We ran PBEsol on HSE06 geometries on W on Ge's site in diamond-cubic Ge in Fd-3m (at the measured lattice, charge -1, spin 1/2, about D2d symmetry, nucleus: Ge with 4 Ge at 2.45 Å, 8.01 Å from the atom with the most spin, mean of 4 alike) (remark: the isotropic part lacks core polarization) and found that its isotropic ⁷³Ge hyperfine coupling a is -1.10 MHz and its axial ⁷³Ge hyperfine coupling b (A∥ = a + 2b) is -0.12 MHz.

We ran PBEsol on HSE06 geometries on a Hg-on-Ge substitution (Hg_Ge) in rutile GeO₂ (charge +1, spin 1/2, about D2h symmetry, nucleus: Ge with 6 O at 1.86 to 1.94 Å, 3.49 Å from the atom with the most spin, mean of 4 alike) (remark: the isotropic part lacks core polarization) and found that its isotropic ⁷³Ge hyperfine coupling a is 0.20 MHz and its axial ⁷³Ge hyperfine coupling b (A∥ = a + 2b) is -0.06 MHz.

When Cr on Si's site in zinc-blende SiGe in F-43m (an ordered alloy, charge 0, spin 1, about Td symmetry, nucleus: Ge with 4 Si at 2.40 Å, 6.05 Å from the atom with the most spin, mean of 12 alike) is calculated with DD-PBE0 on HSE06 geometries (remark: may be spin-contaminated; the isotropic part lacks core polarization), the isotropic ⁷³Ge hyperfine coupling a is 1.12 MHz and the axial ⁷³Ge hyperfine coupling b (A∥ = a + 2b) is 0.44 MHz.